DFT results

r²SCAN run on orthorhombic ordered Zr1.5Ti0.5N (space group Amm2, #38) finished: mean distance from Ti to its 3 nearest neighbours = 2.106 Å